DFT results

formula  case  functional  remark  E$_{form}$ at the VBM (q = +7) [eV]  E$_{form}$ at the VBM (q = +5) [eV]
B-Nb$_{2}$O$_{5}$  cobalt interstitial defect, growth conditions chosen to minimise the dopant's formation energy, Co chemical potential 0 eV referenced to the element  r²SCAN with HSE06 band edges  a lower state may be missing; an unsure finite-size correction; not checked against measurements  -10.46  -9.75